First-principles data

We ran hybrid DFT (HSE06) on monoclinic ordered Cs0.5Rb0.5AuS0.5Se0.5 (Pm) and found that its calculated energy band gap is 2.31 eV. We ran HISS on monoclinic K2CsHSe2O8 (Cm) (remark: doubtful: the cells may differ in a second way, such as a distortion that only some of them made, so their differences needn't come from the stated change) and found that its calculated energy band gap is 6.82 eV. We ran DFT (PBEsol) on monoclinic ordered Al0.2In0.8As0.4Sb0.6 (Cm) and found that its calculated energy band gap is 0.00 eV. When the (110) cubic SnInCu surface (F-43m) (8.9-Å-thick slab) is calculated with hybrid DFT (HSE06), the calculated energy band gap is 0.00 eV. We ran HISS on the (110) triclinic V2CuO6 surface (P-1) (12.8-Å-thick slab) and found that its calculated energy band gap is 4.02 eV. When Ga5Al7 (C2/m) is calculated with OFR2, the calculated energy band gap is 0.00 eV. We ran DFT-LDA on the (110) surface of BeZnS2 (I-42d) (7.2 Å film) and found that its calculated energy band gap is 3.32 eV. When a (110) film of MgTaPt2 (about 12 Å thick, with In for the outermost Mg) is calculated with hybrid DFT (HSE06), the calculated energy band gap is 0.00 eV.